First-principles data

CuGaO<sub>6</sub>Si<sub>2</sub> (R3), neutral Cu on the Ga site (Cu<sub>Ga</sub>), 40-atom cell, chemical potentials of the pure elements; DFT-PBEsol; formation energy E<sub>f</sub> 1.86 eV
HfRh<sub>2</sub>Zn (Fm-3m), neutral Zn vacancy (V<sub>Zn</sub>), 32-atom cell, chemical potentials of the pure elements; DFT-HSE06 (remark: doubtful: it includes the strain energy of another functional's geometry); formation energy E<sub>f</sub> 2.69 eV
SeTe<sub>7</sub>TiZr<sub>3</sub> (P3m1), neutral Ti on the Te site (Ti<sub>Te</sub>) (site 2 of 7), 36-atom cell, chemical potentials of the pure elements; PET-OMat-S (machine-learned potential) (remark: doubtful: it includes the strain energy of another functional's geometry); formation energy E<sub>f</sub> 2.98 eV
Sn3GeSi2 (Cm), neutral Sn vacancy (site 3 of 6), 36-atom cell, from the pure elements; PET-OMat-S (machine-learned potential); formation energy E<sub>f</sub> 1.74 eV
Al<sub>2</sub>GaPSb<sub>2</sub> (Cm), neutral Sb vacancy (V<sub>Sb</sub>), 30-atom cell, chemical potentials of the pure elements; DFT-r2SCAN (remark: doubtful); formation energy E<sub>f</sub> 3.39 eV
MgPd<sub>4</sub>Sc<sub>2</sub>Sn (R-3m), neutral Pd vacancy (V<sub>Pd</sub>) (next to 3 Mg, 6 Pd, 4 Sc and 1 Sn), 32-atom cell, chemical potentials of the pure elements; r2SCAN+SOC (remark: doubtful: it includes the strain energy of another functional's geometry); formation energy E<sub>f</sub> 1.63 eV
LuSi2NbO8 (I-4), neutral Si vacancy (site 2 of 2), 48-atom cell, from the pure elements; r2SCAN+rVV10; formation energy E<sub>f</sub> 14.13 eV
GeSi<sub>3</sub> (Pmm2), neutral Si vacancy (V<sub>Si</sub>) (next to 1 Ge and 3 Si), 32-atom supercell, Ge-rich conditions; optB86b-vdW (remark: doubtful: it includes the strain energy of another functional's geometry); formation energy E<sub>f</sub> 3.20 eV
CdO<sub>8</sub>Sn<sub>7</sub> (Amm2), neutral Sn vacancy (V<sub>Sn</sub>) (site 5 of 5), 32-atom cell, chemical potentials of the pure elements; MACE-MPA-0+D3(BJ) (machine-learned potential); formation energy E<sub>f</sub> 3.38 eV
CaAlB3O7 (Cmme), neutral Al vacancy, 48-atom cell, from the pure elements; DFT-r2SCAN; formation energy E<sub>f</sub> 12.46 eV
K<sub>2</sub>O<sub>6</sub>TaZr (Fm-3m), neutral Zr self-interstitial (Zr<sub>i</sub>), 40-atom cell, chemical potentials of the pure elements; DFT-PBEsol; formation energy E<sub>f</sub> -7.90 eV
Pt<sub>9</sub>SnZr<sub>2</sub> (P4/mmm), neutral Pt vacancy (V<sub>Pt</sub>) (site 2 of 4), 24-atom cell, chemical potentials of the pure elements; MACE-MPA-0 (machine-learned potential); formation energy E<sub>f</sub> 2.01 eV
AgGa<sub>2</sub>Pt<sub>2</sub> (P4/mbm), neutral Pt on the Ag site (Pt<sub>Ag</sub>), 30-atom cell, chemical potentials of the pure elements; DFT-r2SCAN; formation energy E<sub>f</sub> -0.04 eV
Bi<sub>2</sub>Sb<sub>2</sub>Se<sub>3</sub>Te<sub>3</sub>, neutral Sb on the Te site (Sb<sub>Te</sub>) (3-fold site) in a sheet, 20-atom cell, chemical potentials of the pure elements; LAK (remark: doubtful: it includes the strain energy of another functional's geometry); formation energy E<sub>f</sub> 0.65 eV
Sc2VRh5B2 (P4/mbm), neutral Rh vacancy (4-fold site), 40-atom cell, from the pure elements; DFT-PBEsol; formation energy E<sub>f</sub> 2.55 eV
RaPtBiO6 (P312), neutral O vacancy, 27-atom cell, from the pure elements; DFT-HSE06 (remark: doubtful: it includes the strain energy of another functional's geometry); formation energy E<sub>f</sub> -0.44 eV